[DD-PBE0 on HSE06 geometries] zinc-blende gallium(III) arsenide (No. 216), Ag replacing Ga, charge -1, spin 1/2, about C1 symmetry, nucleus: As with 3 Ga at 2.40 to 2.44 Å and 1 Ag at 2.51 Å, 4.06 Å from the atom with the most spin (remark: sensitive to the k-mesh; the isotropic part lacks core polarization): isotropic hyperfine coupling to arsenic-75 = 39.9 MHz, ⁷⁵As anisotropic HFCC (A∥ − A_iso)/2 = 31.4 MHz
[PBEsol on HSE06 geometries] wurtzite gallium(III) nitride (No. 186), Ca–As defect pair (Ca_Ga–As_N), charge 0, spin 1/2, about C3v symmetry, nucleus: As with 3 Ga at 2.28 Å and 1 Ca at 2.63 Å, part of the defect and with the most spin (remark: the isotropic part lacks core polarization; in a test radical the isotropic part was over 25% off the all-electron value): isotropic hyperfine coupling to arsenic-75 = 4.66 MHz, ⁷⁵As anisotropic HFCC (A∥ − A_iso)/2 = 193 MHz
[HSE06] quartz (silicon dioxide) (No. 154), Zr–As defect pair (Zr_Si–As_Si), charge 0, spin 1/2, about C1 symmetry, nucleus: As with 4 O at 1.72 to 1.86 Å, part of the defect and with the most spin (remark: this charge is never the stable one; the isotropic part lacks core polarization; in a test radical the isotropic part was over 25% off the all-electron value): isotropic hyperfine coupling to arsenic-75 = 4015 MHz, ⁷⁵As anisotropic HFCC (A∥ − A_iso)/2 = 106 MHz